crystal  symmetry  case  method  remark  result
hexagonal nickel germanide (Ni2Ge)  P63/mmc  -  HSE06  -  density of states within about 0.2 eV of the Fermi level 0.363 states/eV per atom
tetragonal Ni-Cu-Zn compound NiCu6Zn  P4/mmm  (001)-plane biaxial strain: +0.75%  r2SCAN  -  density of states within about 0.2 eV of the Fermi level 0.339 states/eV per atom; energy relative to the unstrained cell 0.206 meV/atom; mean in-plane stress, positive in tension 0.765 GPa
cubic iridium germanide (IrGe)  P213  -  MS1  -  density of states within about 0.2 eV of the Fermi level 0.153 states/eV per atom
orthorhombic W-Nb-Ni compound W2Nb3Ni  Pmmm  lattice fixed to that of W2Mo3Ni  WC  -  density of states within about 0.2 eV of the Fermi level 0.868 states/eV per atom
rhombohedral niobium sulfide (NbS2)  R-3m  -  rev-vdW-DF2  -  density of states within about 0.2 eV of the Fermi level 0.637 states/eV per atom; mean Fermi velocity 4.170 10⁵ m/s
tetragonal calcium scandium antimonide (CaScSb2)  I4/mmm  (001) in-plane biaxial strain of +3.6%, no out-of-plane cell relaxation  r²SCAN+rVV10  -  density of states within about 0.2 eV of the Fermi level 0.669 states/eV per atom; energy relative to the unstrained cell 21.20 meV/atom; mean in-plane stress, positive in tension 3.074 GPa
hexagonal PtSn  -  -  BEEF-vdW  -  density of states within about 0.2 eV of the Fermi level 0.415 states/eV per atom; mean Fermi velocity 8.864 10⁵ m/s
rhombohedral V-Mn-Co-Sn compound V2Mn3CoSn2  R3m  -  LDA  doubtful: the average over energy may be far from the value at the Fermi level itself, and can even change the other way  density of states within about 0.2 eV of the Fermi level 0.516 states/eV per atom
orthorhombic Ni-Cu-Au compound Ni5Cu2Au2  Immm  (001)-plane biaxial strain: +2%  BEEF-vdW  -  density of states within about 0.2 eV of the Fermi level 1.308 states/eV per atom; spin polarisation near the Fermi level -63.81 %; largest spin moment on one atom 0.370 μB
tetragonal Hf-Pt compound Hf5Pt3  P-4m2  -  PBEsol  -  density of states within about 0.2 eV of the Fermi level 0.683 states/eV per atom
Ba2CaTaO6  C2/m  +1% biaxial strain in the (001) plane, other dimensions held  BLYP  -  density of states within about 0.2 eV of the Fermi level 0.936 states/eV per atom
Ti2GaC MAX phase  P63/mmc  +1.2% uniaxial strain along [0001]  r2SCAN  -  density of states within about 0.2 eV of the Fermi level 0.322 states/eV per atom; energy relative to the unstrained cell 1.548 meV/atom; uniaxial stress, positive in tension 3.128 GPa
tetragonal Ti-Co-Pt compound Ti6CoPt  I4/mmm  -  r²SCAN+SOC  -  density of states within about 0.2 eV of the Fermi level 1.165 states/eV per atom
tetragonal Zr-Ti-Cu compound Zr2TiCu3  P4/mmm  -  HSE12s  -  density of states within about 0.2 eV of the Fermi level 0.417 states/eV per atom; spin polarisation near the Fermi level -10.90 %; largest spin moment on one atom 1.129 μB
tetragonal Ca-Pd-Ag-Pb compound CaPdAgPb2  I-4m2  -  r2SCAN  -  density of states within about 0.2 eV of the Fermi level 0.474 states/eV per atom
orthorhombic ordered BaZn0.5Mg0.5  Imm2  lattice fixed to that of Ba2ZnAl  PBEsol  doubtful  density of states within about 0.2 eV of the Fermi level 0.992 states/eV per atom
tetragonal CaAg2GeS4  I-42m  uniaxial strain ∥ [001]: -1.5%  LDA  -  density of states within about 0.2 eV of the Fermi level 0.013 states/eV per atom
monoclinic Ti2SnSSe5  Cm  -  SCAN+rVV10  -  density of states within about 0.2 eV of the Fermi level 0.172 states/eV per atom
monoclinic Pt-In compound Pt7In3  C2/m  +1.6% axial strain along [010] at fixed cross-section  PBEsol  -  density of states within about 0.2 eV of the Fermi level 0.572 states/eV per atom; energy relative to the unstrained cell 3.469 meV/atom; uniaxial stress, positive in tension 4.156 GPa
orthorhombic titanium molybdenum tantalum silicide (TiMo2TaSi4)  Pmm2  (100)-plane biaxial strain: -1.2%  PBEsol  doubtful  density of states within about 0.2 eV of the Fermi level 0.427 states/eV per atom; energy relative to the unstrained cell 3.838 meV/atom
1T''-VTe2  C2/m  (010)-plane biaxial strain: +1%  vdW-DF-cx  -  density of states within about 0.2 eV of the Fermi level 0.614 states/eV per atom
orthorhombic Ta-In compound Ta7In  Cmmm  -  LAK  -  density of states within about 0.2 eV of the Fermi level 0.745 states/eV per atom
Ca2SnPbAsP  P4mm  +3% biaxial strain in the (001) plane, other dimensions held  HISS  -  density of states within about 0.2 eV of the Fermi level 0.212 states/eV per atom; energy relative to the unstrained cell 18.26 meV/atom; mean in-plane stress, positive in tension 3.282 GPa
hexagonal Hf-Cu-In compound HfCuIn  P-62m  -  WC  -  density of states within about 0.2 eV of the Fermi level 0.341 states/eV per atom
rhombohedral copper sulfide (Cu2S3)  R-3m  -  r2SCAN  -  density of states within about 0.2 eV of the Fermi level 0.580 states/eV per atom
trigonal Sr-Ni compound Sr2Ni3  P-3m1  -  PBEsol+SOC  -  density of states within about 0.2 eV of the Fermi level 0.865 states/eV per atom
tetragonal Mo-Rh compound MoRh  P4/mmm  (001)-plane biaxial strain: -1.6%  HSE06  -  density of states within about 0.2 eV of the Fermi level 0.415 states/eV per atom; mean Fermi velocity 8.875 10⁵ m/s
cubic V-Pt-Al compound V6PtAl  Pm-3  -  PBEsol  -  density of states within about 0.2 eV of the Fermi level 1.381 states/eV per atom; shear modulus (Hill average) 97.91 GPa; Young's modulus (Hill average) 254.1 GPa; elastic constant C11 370.5 GPa; elastic constant C12 128.4 GPa; elastic constant C44 84.94 GPa
orthorhombic lutetium rhodium copper germanide (Lu2RhCuGe4)  Amm2  -  PBEsol  -  density of states within about 0.2 eV of the Fermi level 0.287 states/eV per atom
Y4CNS2  P2/m  +1.6% biaxial strain in the (001) plane, other dimensions held  PBEsol  -  density of states within about 0.2 eV of the Fermi level 0.216 states/eV per atom; energy relative to the unstrained cell 8.066 meV/atom; mean in-plane stress, positive in tension 4.404 GPa
tetragonal Ba-Au-Zn-Pb compound BaAuZn2Pb  I4mm  -  HSE06  -  density of states within about 0.2 eV of the Fermi level 0.333 states/eV per atom; shear modulus (Hill average) 21.85 GPa; Young's modulus (Hill average) 57.20 GPa; elastic constant C11 96.21 GPa; elastic constant C12 10.73 GPa; elastic constant C13 41.47 GPa
orthorhombic strontium gold germanide (SrAuGe2)  Cmcm  (001)-plane biaxial strain: +2%  LDA (VWN)  -  density of states within about 0.2 eV of the Fermi level 0.364 states/eV per atom